First-principles data

At the r²SCAN on r²SCAN+rVV10 geometries level, a free-standing (001) film of 6 cation layers cut from monoclinic (P21/c) HfO2 (2×1 cell, bare, doped with 2 Sm for Hf and 1 O vacancy per 53 Å² cell, dopants in the outermost cation layer) (remark: the same calculation in r2SCAN+rVV10 missed its lab check; includes a lasting rearrangement of the host; the doped film is only metastable with the dopants in the middle) shows an E_seg, energy with the dopants at the segregated site minus that with them at the film center of -1.313 eV per Sm.